Simulation summary

The reaction BH3(g) → BH2* + H* (dissociative adsorption) at the two atoms of one dimer (bare Si and bare Si) on otherwise H-covered Si(001) with a (2×1) reconstruction (2.36 nm² supercell) was studied in HSE06-D3(BJ)//r²SCAN+rVV10 with a CCSD(T) cluster correction (remark: r2SCAN+rVV10 missed its lab check on barriers; a higher saddle may lie on the way; the saddle covers only a later part of the step), where its Ea (relative to the path's starting point) equals 0.00 eV, its ETS relative to separated reactants equals -2.01 eV and its ΔE‡_rev equals 0.10 eV.

Within HSE06-D3(BJ)//r²SCAN+rVV10, the etch step (*O)3Si(SH) + HCl(g) → (*O)3SiCl + H2S(g) (HCl replacing SH) on SiO₂(101) surface in the α-cristobalite phase with a silanol number of 4.9 OH/nm² (single silanols) (cell area 1.63 nm²) (remark: r2SCAN+rVV10 missed its lab check on barriers; a higher saddle may lie on the way; a lower path may exist; the saddle covers only a later part of the step) is found to have a reaction barrier measured from the adsorbed initial state of 1.27 eV, a TS energy relative to isolated reactants of 0.90 eV and an overall barrier height (greatest energy of any state above any preceding one, desorption steps included) of 1.27 eV.